CdS(110) [F-43m]/Ho2O3(110) [Ia-3] heterointerface
functional: r2SCAN+rVV10 with HSE06 band edges
remark: 4f levels left out
E_v(film) - E_v(substrate): 0.866 eV
E_c(film) - E_c(substrate): -2.56 eV

Pm-3m CuAu3(100) on P21/m HfSe3(001)
functional: r2SCAN+rVV10
shortest interatomic distance across the interface: 2.45 Å
interface dipole: 0.128 eV

Fm-3m Cs2TeCl6(100) on I4/mmm Ca4Sb2O(001)
functional: r2SCAN+rVV10
work per unit area to separate the interface into two free surfaces: 0.186 J m⁻²
shortest interatomic distance across the interface: 2.95 Å
interface dipole: -1.06 eV

film of YAg(110) [Pm-3m] on InGaZnO4(11-20) [R3m]
functional: r2SCAN+rVV10
remark: this method failed a lab check: work of separation
work per unit area to separate the interface into two free surfaces: 2.88 J m⁻²

film of LiCoO2(0001) [R-3m] on LiNbO2(0001) [P63/mmc]
functional: r2SCAN+rVV10
work per unit area to separate the interface into two free surfaces: 2.64 J m⁻²
shortest interatomic distance across the interface: 2.10 Å
interface dipole: -0.156 eV

film of Nb2C(011) [Pnma] on LaMg(100) [Pm-3m]
functional: r2SCAN+rVV10
work per unit area to separate the interface into two free surfaces: 2.48 J m⁻²
shortest interatomic distance across the interface: 2.56 Å
contact potential V_c: 1.40 eV

film of Cu(111) [Fm-3m] on InSe(0001) [R3m]
functional: r2SCAN+rVV10
shortest interatomic distance across the interface: 2.42 Å
interface dipole: 0.272 eV

film of Mg(10-10) [P63/mmc] on GdAlO3(100) [Pnma], fit 2
functional: r2SCAN+rVV10
remark: this method failed a lab check: work of separation
work per unit area to separate the interface into two free surfaces: 1.24 J m⁻²

P-3m1 CaCd2P2(0001) on R-3 ZnGeO3(0001)
functional: r2SCAN+rVV10 with HSE06 band edges
E_v(film) - E_v(substrate): 2.67 eV
E_c(film) - E_c(substrate): -0.176 eV

film of Ag(100) [Fm-3m] on TaC(100) [Fm-3m]
functional: r2SCAN+rVV10
work per unit area to separate the interface into two free surfaces: 1.61 J m⁻²
shortest interatomic distance across the interface: 2.43 Å
contact potential V_c: 0.611 eV

Rh2Si deposited on InAlAs2(110)
functional: DFT (r2SCAN)
interface energy E_int: 1.05 J m⁻²

Mg2SiO4(100) [Pnma]/ZrSiO4(110) [I41/amd] heterointerface
functional: r2SCAN+rVV10 with HSE06 band edges
E_v(film) - E_v(substrate): 2.53 eV
E_c(film) - E_c(substrate): 2.82 eV

ScN(100) [Fm-3m]/BiVO4(010) [C2/c] heterointerface
functional: r2SCAN+rVV10 with HSE06 band edges
E_v(film) - E_v(substrate): 2.13 eV
E_c(film) - E_c(substrate): -0.0872 eV

film of VIr3(111) [Pm-3m] on Al(111) [Fm-3m]
functional: r2SCAN+rVV10
work per unit area to separate the interface into two free surfaces: 5.30 J m⁻²
shortest interatomic distance across the interface: 2.54 Å
contact potential V_c: 1.19 eV

RbLaS2(10-14) [R-3m]/PbSe(100) [Fm-3m] heterointerface
functional: r2SCAN+rVV10 with HSE06 band edges
E_v(film) - E_v(substrate): -1.85 eV
E_c(film) - E_c(substrate): 1.26 eV

YF3(111)–Ag(111) interface
functional: r2SCAN+rVV10
interfacial distance: 2.18 Å